Li2CdSnBr6 [R3], (10-10) in-plane biaxial strain of -0.75%; MACE-MPA-0 (machine-learned potential); lowest optical phonon frequency at Γ (imaginary shown as negative): 45.32 1/cm
SrCu2O2 [I41/amd]; HSE06; lowest optical phonon frequency at Γ (imaginary shown as negative): 68.40 1/cm
ordered Ba0.5Ca0.5Te [R3m]; r²SCAN; lowest optical phonon frequency at Γ (imaginary shown as negative): 75.59 1/cm; directionally averaged lattice thermal conductivity κL at room temperature: 3.022 W m-1 K-1; lattice thermal conductivity perpendicular to the c axis at room temperature: 3.005 W m-1 K-1; lattice contribution to the c-axis thermal conductivity at room temperature: 3.056 W m-1 K-1; isotopically pure lattice thermal conductivity κ_pure at room temperature, averaged over x, y and z: 3.075 W m-1 K-1
Ba2CuAgCd2S5 [Cm]; GGA-PBEsol; lowest optical phonon frequency at Γ (imaginary shown as negative): 41.37 1/cm
Hf2ZrTi3N6 [C2/m], +1.6% uniaxial strain along [100]; r²SCAN; lowest optical phonon frequency at Γ (imaginary shown as negative): 64.39 1/cm
pyrite-type PbO2 [Pa-3]; GGA-PBEsol; lowest optical phonon frequency at Γ (imaginary shown as negative): -40.09 1/cm
NaScMnCl6 [P312]; r²SCAN; lowest optical phonon frequency at Γ (imaginary shown as negative): 73.71 1/cm
MgCdGe2P3As [P1], under uniaxial strain of +1.5% in the [010] direction; GGA-PBEsol; lowest optical phonon frequency at Γ (imaginary shown as negative): 66.20 1/cm